Relaxed structures from a DFT study of these cases:
- C on O's site with added H near the interface of amorphous Al2O3 on bixbyite In2O3(001)
- C on O's site near the interface of amorphous Al2O3 on bixbyite In2O3(001)

They can include metastable forms and reference structures, such as a clean host or a free molecule. Learned potentials proposed many of the starting structures, and made any amorphous part.

A periodic cell (Al44CIn48O137, charge +2), relaxed in HSE06:
230
Lattice="10.1571 0 0 0 10.1571 0 0 0 26.5713" pbc="T T T"
O 6.527 3.929 0.192
O 1.971 4.479 0.214
O 3.893 9.412 0.321
In 0.086 4.943 0.933
In 2.684 7.714 0.861
In 0.221 9.764 1.036
In 7.906 2.629 1.119
In 7.6 7.699 1.089
In 5.301 0.515 1.219
In 2.735 2.756 1.185
In 5.309 5.354 1.153
O 9.333 1.174 2.093
O 1.169 6.351 2.108
O 6.332 9.051 2.095
O 4.215 3.991 2.268
O 3.991 6.731 2.253
O 9.067 8.595 2.439
O 1.725 9.078 2.357
O 3.695 1.277 2.533
O 8.826 4.085 2.454
O 6.776 6.275 2.461
O 6.537 1.667 2.632
O 1.478 3.507 2.728
In 2.651 5.201 3.219
In 7.858 0.062 3.305
In 10.008 2.599 3.621
In 0.47 7.686 3.581
In 5.516 7.726 3.554
In 4.966 2.609 3.718
In 2.675 0.05 3.908
In 7.844 5.197 3.953
O 4.016 8.643 4.695
O 1.35 1.584 4.824
O 6.5 3.667 4.778
O 9.109 6.75 4.783
O 6.777 9.174 4.818
O 8.817 1.188 4.873
O 1.739 6.218 4.854
O 3.743 4.109 4.968
O 6.336 6.464 5.147
O 1.252 8.995 5.122
O 4.088 1.287 5.249
O 9.26 3.977 5.24
In 2.616 2.712 5.984
In 7.836 2.635 6.127
In 5.308 4.97 6.097
In 2.678 7.658 6.102
In 7.734 7.762 6.149
In 5.226 9.924 6.148
In 0.137 5.541 6.19
In 0.218 0.376 6.283
O 6.404 1.357 7.138
O 9.081 9.078 7.15
O 1.382 3.943 7.254
O 4.04 6.187 7.258
O 3.597 9.052 7.427
O 6.726 4.204 7.499
O 8.703 6.332 7.535
O 1.256 6.811 7.591
O 6.348 8.737 7.589
O 9.117 1.77 7.669
O 3.837 2.698 7.878
In 7.728 0.131 8.377
In 2.512 5.407 8.541
In 2.17 0.06 8.569
In 9.871 7.804 8.743
C 3.504 1.879 8.804
In 0.362 2.806 8.841
In 5.968 2.757 8.762
In 4.806 7.874 8.783
In 7.716 5.367 9.117
O 4.107 2.115 9.913
O 9.028 3.77 9.909
O 6.348 6.894 9.862
O 1.249 8.766 9.863
O 8.68 9.246 9.923
O 6.776 1.273 9.965
O 1.632 4.217 10.021
O 3.571 6.513 9.98
O 4.015 9.336 10.227
O 1.183 1.481 10.311
O 6.375 4.15 10.318
O 9.139 6.509 10.34
In 5.189 5.678 11.314
In 7.672 7.854 11.313
In 2.677 8.001 11.312
In 0.068 10.076 11.284
In 5.137 0.521 11.371
In 7.762 2.787 11.363
In 0.067 5.012 11.387
In 2.506 2.756 11.488
O 4.038 4.117 12.15
O 6.243 9.175 12.257
O 9.136 1.45 12.388
O 1.197 6.546 12.394
O 6.34 1.86 12.595
O 6.751 6.415 12.624
O 9.04 8.856 12.616
O 1.64 9.334 12.601
O 8.701 4.203 12.685
O 3.988 6.97 12.68
O 3.567 1.386 12.781
O 1.265 3.788 12.81
In 7.632 0.188 13.449
In 2.698 5.399 13.44
In 4.885 2.809 13.846
In 0.331 7.872 13.803
In 9.927 2.817 13.982
In 5.465 7.793 13.977
In 7.83 5.389 14.207
In 2.477 0.166 14.299
O 3.788 4.286 14.803
O 8.896 7.048 14.885
O 6.949 9.003 14.881
O 4.117 9.155 14.942
O 1.028 1.58 15.113
O 6.689 3.627 15.072
O 8.631 1.194 15.189
O 5.77 1.313 15.152
O 6.049 6.173 15.28
O 2.209 6.355 15.334
O 0.968 9.145 15.293
O 9.305 4.233 15.394
Al 7.208 2.062 15.791
Al 4.736 0.229 16.05
Al 7.983 8.142 15.952
Al 10.085 0.271 16.09
O 3.301 1.237 16.251
Al 6.016 4.758 16.287
Al 3.101 4.932 16.322
O 1.601 3.948 16.471
Al 1.88 2.16 16.765
Al 0.031 4.778 16.799
Al 1.762 7.165 16.849
O 9.111 9.115 16.924
O 4.628 4.077 17.145
O 0.148 6.501 17.267
O 7.033 7.637 17.34
O 7.463 4.894 17.4
O 0.6 1.127 17.549
O 7.292 2.119 17.545
O 5.611 9.997 17.5
O 3.022 6.138 17.696
O 1.454 8.535 17.953
Al 9.83 8.167 18.326
Al 8.002 3.493 18.45
O 9.769 3.966 18.404
Al 7.468 6.336 18.401
O 2.413 2.827 18.522
Al 5.857 8.441 18.459
Al 4.139 3.229 18.617
Al 6.503 0.878 18.7
O 4.176 8.197 18.911
O 5.95 6.501 19.241
Al 0.733 0.733 19.287
Al 2.579 8.757 19.289
O 4.982 1.814 19.374
Al 3.81 6.404 19.355
O 8.778 6.994 19.42
Al 1.096 3.597 19.494
O 6.822 9.437 19.542
O 9.742 9.531 19.607
O 6.893 3.921 19.717
O 4.221 4.57 19.736
O 2.424 0.276 19.764
O 7.694 1.465 20.005
O 2.198 7.268 20.126
O 0.277 2.186 20.221
O 1.83 4.726 20.642
Al 5.912 5.28 20.614
Al 8.217 9.875 20.636
Al 3.936 1.006 20.773
Al 6.505 2.568 20.924
O 4.386 6.351 21.202
Al 8.511 6.834 21.232
O 3.097 2.422 21.532
Al 3.639 4.205 21.513
Al 1.565 6.316 21.451
O 5.556 1.213 21.727
Al 9.332 2.285 21.66
O 7.272 5.721 21.684
O 5.456 3.929 21.802
O 7.851 8.414 21.772
O 3.737 9.483 21.766
O 10.01 6.175 21.946
O 9.157 0.542 22.021
O 7.8 2.979 22.086
Al 4.007 7.727 22.22
O 0.234 3.392 22.593
O 2.373 7.287 22.755
O 1.48 0.93 22.947
Al 1.914 2.796 22.93
Al 6.921 4.219 23.078
O 2.829 4.444 23.093
Al 2.932 10.14 23.186
Al 6.925 8.317 23.327
Al 0 0.037 23.385
Al 9.965 4.982 23.357
Al 5.717 1.181 23.474
O 5.219 7.747 23.519
O 0.131 8.529 23.915
O 6.887 10.022 23.982
O 4.097 0.905 24.118
O 8.431 4.704 24.11
O 6.172 2.715 24.169
O 6.112 5.377 24.152
O 7.957 7.401 24.396
O 0.9 5.819 24.502
Al 1.764 7.623 24.472
O 2.526 9.275 24.612
O 1.72 2.983 24.704
O 9.494 0.994 24.781
Al 4.864 6.362 24.898
Al 2.434 4.747 25.033
Al 7.507 5.828 25.189
Al 7.924 0.316 25.368
O 3.161 6.768 25.364
Al 9.466 7.767 25.358
Al 0.477 2.152 25.6
Al 5.334 3.206 25.63
O 4.229 4.595 25.584
Al 3.231 0.406 25.731
O 6.08 6.718 26.27
O 0.892 8.016 26.288
O 8.628 9.116 26.299
O 4.241 1.94 26.438
O 6.954 1.129 26.523
O 8.814 6.317 26.479
O 1.593 1.065 26.561
O 9.6 3.152 26.554

A periodic cell (Al44CIn48O137, charge +2, net moment 2 μB), relaxed in HSE06:
230
Lattice="10.1571 0 0 0 10.1571 0 0 0 26.5713" pbc="T T T"
O 6.441 3.974 0.196
O 1.979 4.504 0.272
O 3.886 9.497 0.363
In 2.706 7.78 0.918
In 0.093 4.983 1.01
In 0.23 9.829 1.043
In 7.894 2.69 1.095
In 7.609 7.761 1.101
In 5.31 0.588 1.229
In 2.733 2.787 1.238
In 5.355 5.423 1.257
O 9.334 1.235 2.083
O 1.2 6.413 2.142
O 6.326 9.101 2.11
O 4.206 4.058 2.317
O 4.014 6.794 2.321
O 1.726 9.156 2.405
O 8.793 4.132 2.453
O 6.81 6.348 2.501
O 9.079 8.656 2.458
O 3.689 1.335 2.569
O 6.518 1.73 2.635
O 1.44 3.601 2.717
In 7.84 0.117 3.279
In 2.656 5.241 3.295
In 10.011 2.658 3.626
In 0.489 7.753 3.61
In 5.529 7.788 3.606
In 4.934 2.651 3.775
In 2.671 0.123 3.966
In 7.853 5.243 3.986
O 8.77 1.261 4.833
O 1.351 1.662 4.822
O 6.483 3.711 4.777
O 9.138 6.801 4.802
O 4.02 8.693 4.766
O 6.805 9.209 4.837
O 1.757 6.311 4.881
O 3.703 4.085 5.066
O 9.244 4.029 5.229
O 6.356 6.496 5.177
O 1.256 9.071 5.197
O 4.096 1.307 5.302
In 7.825 2.692 6.13
In 5.301 4.992 6.11
In 0.12 0.456 6.17
In 2.632 2.633 6.216
In 0.169 5.573 6.207
In 2.675 7.726 6.183
In 7.776 7.797 6.165
In 5.238 9.943 6.177
O 6.408 1.359 7.121
O 1.29 4.037 7.235
O 9.167 9.117 7.176
O 4.09 6.279 7.252
O 6.791 4.217 7.47
O 8.729 6.37 7.545
O 3.617 9.126 7.536
O 1.599 1.218 7.561
O 9.064 1.745 7.646
O 1.323 6.819 7.647
O 6.386 8.747 7.601
In 7.742 0.141 8.389
C 3.757 3.059 8.416
In 2.597 5.289 8.522
In 5.918 2.755 8.688
In 4.849 7.8 8.741
In 0.442 2.708 8.77
In 9.913 7.785 8.755
In 2.512 0.057 9.016
In 7.768 5.312 9.098
O 3.599 2.186 9.365
O 6.38 6.856 9.847
O 9.053 3.665 9.866
O 1.271 8.732 9.908
O 8.69 9.237 9.936
O 6.644 1.258 9.95
O 1.596 4.176 10.04
O 3.598 6.501 9.973
O 6.398 4.099 10.293
O 9.159 6.462 10.335
O 4.016 9.373 10.284
O 1.262 1.361 10.353
In 7.77 2.742 11.332
In 5.22 5.628 11.285
In 7.71 7.8 11.31
In 2.663 7.883 11.347
In 0.085 10.018 11.326
In 5.206 0.493 11.439
In 2.54 2.736 11.425
In 0.072 4.929 11.356
O 4.078 4.051 12.108
O 6.287 9.119 12.266
O 9.145 1.391 12.376
O 1.21 6.472 12.366
O 6.399 1.825 12.636
O 6.773 6.361 12.603
O 9.08 8.788 12.641
O 3.617 1.338 12.721
O 8.716 4.141 12.658
O 4.015 6.901 12.676
O 1.664 9.242 12.655
O 1.291 3.701 12.803
In 2.708 5.315 13.404
In 7.676 0.127 13.483
In 0.369 7.767 13.828
In 4.906 2.751 13.874
In 9.953 2.741 13.97
In 5.504 7.728 13.972
In 7.84 5.322 14.183
In 2.533 0.071 14.309
O 3.769 4.221 14.78
O 8.888 6.997 14.858
O 6.969 8.949 14.902
O 4.163 9.077 14.941
O 1.04 1.423 15.069
O 6.688 3.575 15.089
O 8.66 1.141 15.2
O 5.796 1.24 15.175
O 9.303 4.173 15.348
O 6.073 6.124 15.258
O 2.171 6.299 15.265
O 1.083 8.938 15.416
Al 7.229 2.011 15.8
Al 8 8.075 15.975
Al 4.779 0.135 16.078
Al 10.138 0.174 16.107
O 3.33 1.165 16.195
Al 6.035 4.738 16.297
Al 3.051 4.901 16.291
O 1.578 3.862 16.398
Al 1.915 2.094 16.73
Al 0.03 4.753 16.741
Al 1.681 7.236 16.725
O 9.138 9.064 16.928
O 4.614 4.077 17.104
O 0.097 6.486 17.184
O 7.467 4.866 17.41
O 7.063 7.585 17.365
O 0.648 1.069 17.531
O 7.281 2.063 17.555
O 5.568 9.892 17.573
O 2.842 6.079 17.658
O 1.464 8.477 18.023
O 9.763 3.92 18.328
Al 7.999 3.45 18.441
Al 7.599 6.313 18.423
Al 9.862 8.146 18.375
O 2.454 2.78 18.451
Al 4.173 3.202 18.572
Al 5.856 8.287 18.586
Al 6.497 0.811 18.721
O 4.141 7.979 18.963
Al 0.769 0.706 19.28
O 5.002 1.805 19.372
Al 1.106 3.586 19.365
Al 3.37 6.212 19.414
O 6.217 6.595 19.413
Al 2.604 8.704 19.356
O 8.914 6.954 19.454
O 6.819 9.409 19.592
O 9.747 9.543 19.604
O 6.933 3.912 19.732
O 4.301 4.564 19.66
O 2.466 0.257 19.761
O 7.717 1.453 20.025
O 0.314 2.191 20.173
O 1.9 4.868 20.268
O 2.12 7.317 20.308
Al 5.953 5.316 20.61
Al 8.241 9.841 20.653
Al 3.941 1.015 20.778
Al 6.504 2.571 20.925
O 4.296 6.261 21.217
Al 8.582 6.787 21.263
Al 3.702 4.242 21.426
O 3.112 2.479 21.511
Al 9.286 2.27 21.576
Al 1.682 6.162 21.647
O 5.546 1.231 21.733
O 7.323 5.681 21.743
O 5.462 3.949 21.799
O 7.909 8.378 21.791
O 3.753 9.5 21.78
O 9.188 0.538 22.012
O 10.072 6.119 22.006
O 7.777 2.948 22.109
Al 4.004 7.721 22.196
O 0.169 3.389 22.514
O 2.514 4.672 22.709
Al 1.848 2.857 22.819
O 2.422 7.346 22.87
O 1.512 0.976 22.951
Al 6.959 4.243 23.084
Al 2.956 0.004 23.209
Al 6.953 8.313 23.33
Al 0.026 0.082 23.393
Al 9.986 4.958 23.401
Al 5.744 1.201 23.477
O 5.24 7.734 23.488
O 0.145 8.58 23.956
O 6.912 10.034 23.977
O 4.127 0.933 24.134
O 6.185 2.735 24.178
O 8.456 4.694 24.164
O 6.145 5.388 24.186
O 7.969 7.415 24.431
Al 1.786 7.709 24.538
O 1.683 3.146 24.605
O 0.883 5.872 24.574
O 2.521 9.358 24.665
O 9.514 1.054 24.782
Al 4.854 6.367 24.892
Al 2.346 4.855 25.145
Al 7.524 5.842 25.221
O 4.128 4.603 25.321
Al 7.945 0.357 25.364
Al 9.479 7.796 25.383
O 3.165 6.832 25.469
Al 0.491 2.249 25.569
Al 5.281 3.28 25.576
Al 3.244 0.482 25.75
O 6.053 6.726 26.298
O 0.898 8.084 26.337
O 8.637 9.158 26.308
O 4.232 2.019 26.448
O 1.608 1.177 26.543
O 6.976 1.159 26.532
O 8.816 6.355 26.523
O 9.609 3.225 26.552

A periodic cell (Al44CIn48O137, charge +1, net moment 1 μB), relaxed in HSE06:
230
Lattice="10.1571 0 0 0 10.1571 0 0 0 26.5713" pbc="T T T"
O 6.447 3.973 0.186
O 1.973 4.487 0.26
O 3.888 9.482 0.354
In 2.702 7.768 0.937
In 0.104 4.958 1.048
In 7.895 2.683 1.11
In 7.623 7.753 1.118
In 0.234 9.826 1.06
In 5.307 0.577 1.233
In 2.732 2.781 1.238
In 5.365 5.419 1.266
O 9.341 1.233 2.095
O 1.216 6.409 2.143
O 6.331 9.093 2.109
O 4.205 4.045 2.291
O 4.024 6.783 2.323
O 1.732 9.151 2.406
O 3.678 1.329 2.543
O 8.789 4.124 2.46
O 6.819 6.34 2.502
O 9.089 8.649 2.462
O 6.518 1.722 2.627
O 1.419 3.61 2.699
In 7.844 0.114 3.291
In 2.668 5.222 3.329
In 0.5 7.74 3.63
In 5.534 7.779 3.62
In 10.026 2.656 3.67
In 4.928 2.648 3.769
In 2.675 0.126 3.979
In 7.853 5.233 4.005
O 8.768 1.259 4.841
O 6.475 3.701 4.776
O 9.144 6.792 4.809
O 4.015 8.671 4.765
O 6.812 9.196 4.835
O 1.381 1.673 4.854
O 1.749 6.312 4.886
O 3.699 4.093 5.023
O 4.125 1.268 5.236
O 9.222 4.022 5.232
O 6.367 6.48 5.174
O 1.256 9.068 5.196
In 5.279 4.989 6.111
In 0.116 0.451 6.18
In 7.797 2.69 6.155
In 0.177 5.554 6.235
In 2.671 7.721 6.21
In 7.779 7.786 6.177
In 5.237 9.933 6.178
In 2.714 2.589 6.31
O 6.37 1.359 7.132
O 1.22 4.011 7.233
O 4.116 6.34 7.218
O 9.163 9.106 7.181
O 6.749 4.202 7.481
O 3.62 9.157 7.538
O 1.521 1.166 7.592
O 8.726 6.361 7.55
O 6.391 8.746 7.601
O 9.023 1.743 7.652
O 1.35 6.788 7.672
C 3.654 3.135 8.306
In 7.725 0.153 8.391
In 2.683 5.197 8.534
In 5.787 2.756 8.691
In 4.84 7.807 8.732
In 0.419 2.712 8.762
In 9.936 7.776 8.752
In 2.54 0.113 9.033
In 7.747 5.297 9.09
O 3.579 2.196 9.345
O 6.378 6.861 9.841
O 6.61 1.274 9.946
O 9.023 3.665 9.863
O 1.273 8.753 9.91
O 8.682 9.245 9.935
O 3.603 6.516 9.979
O 1.547 4.187 10.065
O 6.366 4.098 10.291
O 9.147 6.466 10.333
O 4.016 9.37 10.299
O 1.24 1.376 10.369
In 7.746 2.743 11.309
In 5.209 5.64 11.27
In 7.705 7.806 11.292
In 2.654 7.885 11.332
In 0.081 10.025 11.312
In 5.198 0.502 11.434
In 2.56 2.76 11.365
In 0.057 4.931 11.351
O 4.083 4.063 12.121
O 6.284 9.126 12.264
O 9.131 1.394 12.375
O 1.199 6.472 12.368
O 6.396 1.829 12.642
O 6.767 6.371 12.601
O 9.075 8.792 12.638
O 3.614 1.346 12.727
O 8.707 4.138 12.655
O 4.003 6.907 12.683
O 1.655 9.241 12.661
O 1.307 3.692 12.807
In 2.7 5.31 13.394
In 7.675 0.131 13.47
In 0.365 7.774 13.815
In 9.957 2.743 13.947
In 4.896 2.762 13.857
In 5.501 7.736 13.955
In 7.839 5.328 14.17
In 2.537 0.08 14.291
O 3.783 4.242 14.787
O 8.887 7.002 14.858
O 6.961 8.96 14.9
O 4.158 9.081 14.943
O 1.036 1.417 15.068
O 6.689 3.583 15.086
O 8.657 1.14 15.202
O 5.785 1.255 15.182
O 9.306 4.175 15.341
O 6.08 6.141 15.26
O 2.155 6.295 15.262
O 1.088 8.923 15.428
Al 7.227 2.016 15.791
Al 7.99 8.079 15.966
Al 4.775 0.141 16.074
Al 10.134 0.174 16.101
O 3.325 1.167 16.204
Al 6.024 4.744 16.281
Al 3.044 4.916 16.285
O 1.579 3.865 16.402
Al 1.909 2.093 16.722
Al 0.033 4.763 16.729
Al 1.669 7.264 16.7
O 9.132 9.065 16.924
O 4.612 4.086 17.108
O 0.094 6.495 17.185
O 7.456 4.873 17.404
O 7.059 7.595 17.366
O 0.641 1.071 17.527
O 7.28 2.066 17.552
O 5.562 9.895 17.573
O 2.837 6.096 17.65
O 1.459 8.485 18.025
O 9.757 3.926 18.318
Al 7.992 3.461 18.425
Al 7.593 6.318 18.416
Al 9.858 8.143 18.367
O 2.449 2.776 18.451
Al 4.167 3.202 18.564
Al 5.849 8.291 18.582
Al 6.496 0.813 18.716
O 4.137 7.982 18.967
Al 0.765 0.704 19.273
O 5 1.807 19.371
Al 1.098 3.587 19.352
Al 3.356 6.209 19.406
O 6.212 6.595 19.409
Al 2.6 8.705 19.356
O 8.907 6.954 19.451
O 6.813 9.41 19.591
O 9.741 9.541 19.601
O 6.931 3.909 19.726
O 4.293 4.562 19.657
O 2.461 0.258 19.761
O 7.714 1.448 20.026
O 0.308 2.191 20.163
O 1.889 4.875 20.25
O 2.116 7.319 20.308
Al 5.949 5.316 20.604
Al 8.237 9.838 20.651
Al 3.939 1.013 20.775
Al 6.499 2.57 20.92
O 4.292 6.258 21.214
Al 8.579 6.784 21.259
Al 3.702 4.24 21.42
O 3.11 2.478 21.506
Al 9.279 2.266 21.566
Al 1.678 6.16 21.644
O 5.543 1.229 21.731
O 7.32 5.678 21.736
O 5.46 3.947 21.793
O 7.905 8.375 21.79
O 3.751 9.497 21.774
O 9.186 0.535 22.008
O 10.067 6.117 22.001
O 7.773 2.946 22.104
Al 4.002 7.717 22.195
O 0.163 3.387 22.501
O 2.505 4.67 22.69
Al 1.841 2.855 22.81
O 1.51 0.972 22.942
O 2.42 7.345 22.868
Al 6.958 4.24 23.084
Al 2.954 -0.001 23.204
Al 6.953 8.308 23.333
Al 0.023 0.079 23.393
Al 9.985 4.954 23.398
Al 5.744 1.197 23.476
O 5.239 7.734 23.483
O 0.141 8.578 23.955
O 6.915 10.031 23.977
O 4.126 0.925 24.126
O 6.183 2.734 24.171
O 8.455 4.691 24.16
O 6.148 5.389 24.179
O 7.97 7.409 24.431
Al 1.785 7.704 24.542
O 1.673 3.146 24.592
O 0.885 5.868 24.562
O 2.521 9.353 24.658
O 9.512 1.054 24.776
Al 4.852 6.355 24.895
Al 2.344 4.853 25.144
Al 7.523 5.836 25.229
O 4.125 4.59 25.299
Al 7.947 0.354 25.368
Al 9.479 7.791 25.389
O 3.163 6.819 25.465
Al 0.49 2.248 25.571
Al 5.281 3.272 25.577
Al 3.245 0.474 25.75
O 6.052 6.716 26.294
O 0.903 8.077 26.331
O 8.641 9.156 26.31
O 4.232 2.009 26.436
O 1.608 1.17 26.533
O 6.974 1.159 26.528
O 8.819 6.351 26.525
O 9.605 3.219 26.553

A periodic cell (Al44CIn48O137), relaxed in HSE06:
230
Lattice="10.1571 0 0 0 10.1571 0 0 0 26.5713" pbc="T T T"
O 6.447 3.974 0.184
O 1.975 4.473 0.253
O 3.893 9.478 0.353
In 2.702 7.765 0.955
In 7.899 2.682 1.119
In 0.117 4.948 1.067
In 7.636 7.752 1.129
In 0.241 9.826 1.072
In 5.309 0.574 1.245
In 2.743 2.78 1.251
In 5.376 5.419 1.281
O 9.349 1.236 2.088
O 1.233 6.411 2.142
O 6.338 9.09 2.107
O 4.212 4.041 2.295
O 4.035 6.781 2.328
O 1.743 9.156 2.41
O 3.682 1.327 2.546
O 8.792 4.126 2.45
O 6.832 6.341 2.502
O 9.103 8.649 2.462
O 6.521 1.719 2.627
O 1.421 3.62 2.692
In 7.852 0.115 3.301
In 2.686 5.215 3.36
In 0.514 7.738 3.644
In 5.543 7.779 3.637
In 10.049 2.654 3.687
In 4.929 2.646 3.795
In 2.683 0.134 4.007
In 7.86 5.231 4.012
O 8.793 1.255 4.829
O 6.488 3.695 4.766
O 9.15 6.795 4.808
O 4.021 8.669 4.771
O 6.82 9.187 4.827
O 1.405 1.685 4.873
O 1.756 6.317 4.887
O 3.716 4.093 5.036
O 4.131 1.266 5.244
O 9.235 4.027 5.205
O 6.379 6.473 5.172
O 1.266 9.068 5.197
In 5.31 4.973 6.137
In 0.129 0.454 6.19
In 7.828 2.693 6.156
In 0.178 5.556 6.25
In 2.682 7.716 6.233
In 7.785 7.785 6.188
In 5.247 9.937 6.194
In 2.738 2.588 6.403
O 6.433 1.331 7.083
O 1.164 4.002 7.229
O 4.136 6.333 7.215
O 9.173 9.105 7.177
O 6.85 4.223 7.449
O 3.625 9.163 7.546
O 1.514 1.143 7.603
O 9.045 1.74 7.646
O 8.742 6.382 7.556
O 6.394 8.734 7.602
O 1.37 6.778 7.676
C 3.736 3.104 8.344
In 7.734 0.162 8.38
In 2.717 5.107 8.528
In 5.772 2.785 8.642
In 4.83 7.799 8.734
In 0.421 2.708 8.773
In 9.959 7.779 8.751
In 2.556 0.152 9.064
In 7.764 5.302 9.091
O 3.515 2.096 9.485
O 6.376 6.868 9.838
O 6.631 1.302 9.917
O 9.03 3.672 9.87
O 1.278 8.761 9.916
O 8.674 9.243 9.93
O 3.601 6.49 9.976
O 1.531 4.201 10.077
O 6.4 4.126 10.304
O 9.149 6.481 10.34
O 4.018 9.332 10.31
O 1.141 1.38 10.394
In 7.739 2.749 11.291
In 2.552 2.75 11.329
In 0.05 4.933 11.347
In 5.207 5.627 11.254
In 7.687 7.818 11.277
In 2.65 7.871 11.317
In 0.053 10.018 11.312
In 5.184 0.54 11.368
O 4.08 4.061 12.133
O 6.263 9.153 12.246
O 9.099 1.395 12.398
O 1.192 6.466 12.375
O 6.375 1.84 12.623
O 6.757 6.388 12.603
O 9.053 8.794 12.643
O 3.6 1.338 12.737
O 8.706 4.142 12.661
O 3.992 6.903 12.682
O 1.639 9.227 12.665
O 1.313 3.679 12.813
In 2.697 5.298 13.383
In 7.641 0.144 13.458
In 4.881 2.765 13.832
In 0.355 7.778 13.801
In 9.95 2.743 13.934
In 5.491 7.745 13.93
In 7.833 5.335 14.159
In 2.539 0.083 14.267
O 3.794 4.255 14.795
O 8.885 7.002 14.864
O 6.947 8.965 14.894
O 4.147 9.08 14.95
O 1.034 1.41 15.069
O 6.685 3.587 15.082
O 8.651 1.136 15.214
O 5.781 1.26 15.176
O 9.302 4.171 15.344
O 6.08 6.155 15.261
O 2.141 6.286 15.261
O 1.087 8.908 15.438
Al 7.223 2.021 15.785
Al 7.977 8.082 15.955
Al 4.77 0.145 16.067
Al 10.126 0.174 16.093
O 3.326 1.173 16.215
Al 6.007 4.748 16.263
Al 3.035 4.927 16.279
O 1.578 3.866 16.409
Al 1.903 2.09 16.713
Al 0.033 4.771 16.72
Al 1.657 7.287 16.676
O 9.124 9.065 16.921
O 4.607 4.093 17.113
O 0.091 6.502 17.189
O 7.441 4.88 17.399
O 7.053 7.606 17.366
O 0.633 1.071 17.525
O 7.273 2.07 17.551
O 2.833 6.109 17.645
O 5.556 9.901 17.571
O 1.452 8.491 18.026
O 9.748 3.934 18.314
Al 7.983 3.474 18.411
Al 7.583 6.323 18.408
Al 9.852 8.139 18.357
O 2.442 2.772 18.454
Al 4.159 3.201 18.559
Al 5.842 8.297 18.577
Al 6.493 0.816 18.712
O 4.133 7.989 18.97
Al 0.759 0.703 19.266
Al 1.089 3.588 19.342
O 4.997 1.81 19.374
Al 3.348 6.211 19.398
O 6.204 6.597 19.405
O 8.898 6.955 19.448
Al 2.593 8.706 19.353
O 6.806 9.412 19.591
O 9.734 9.54 19.598
O 6.927 3.908 19.723
O 4.285 4.561 19.656
O 2.455 0.258 19.763
O 7.709 1.445 20.031
O 0.3 2.191 20.157
O 1.877 4.877 20.241
O 2.112 7.321 20.308
Al 5.945 5.315 20.599
Al 8.233 9.837 20.648
Al 3.935 1.012 20.774
Al 6.494 2.569 20.917
O 4.288 6.258 21.213
Al 8.574 6.783 21.254
Al 3.698 4.24 21.416
O 3.107 2.477 21.504
Al 9.271 2.264 21.558
Al 1.675 6.159 21.642
O 5.539 1.23 21.733
O 7.316 5.677 21.73
O 5.455 3.947 21.789
O 7.902 8.374 21.788
O 3.748 9.497 21.774
O 9.184 0.534 22.006
O 10.063 6.117 21.998
O 7.767 2.946 22.102
Al 3.999 7.716 22.195
O 0.157 3.385 22.493
O 2.497 4.67 22.678
Al 1.835 2.854 22.804
O 1.51 0.969 22.938
O 2.417 7.344 22.868
Al 6.956 4.241 23.082
Al 2.954 0 23.206
Al 6.952 8.309 23.334
Al 0.022 0.08 23.393
Al 9.983 4.952 23.396
Al 5.745 1.198 23.477
O 5.239 7.737 23.48
O 0.141 8.579 23.954
O 6.917 10.034 23.976
O 4.127 0.925 24.126
O 6.181 2.737 24.169
O 8.453 4.693 24.156
O 6.149 5.395 24.172
O 7.971 7.411 24.429
Al 1.787 7.702 24.548
O 1.669 3.144 24.582
O 0.888 5.864 24.556
O 2.525 9.351 24.658
O 9.513 1.057 24.773
Al 4.851 6.347 24.9
Al 2.344 4.85 25.143
Al 7.521 5.839 25.232
O 4.125 4.582 25.282
Al 7.95 0.356 25.372
Al 9.479 7.794 25.392
O 3.163 6.812 25.464
Al 0.494 2.25 25.575
Al 5.281 3.268 25.581
Al 3.247 0.472 25.755
O 6.051 6.708 26.291
O 0.908 8.074 26.326
O 8.644 9.159 26.31
O 4.234 2.006 26.436
O 1.613 1.169 26.528
O 6.972 1.166 26.523
O 9.604 3.222 26.547
O 8.821 6.354 26.522
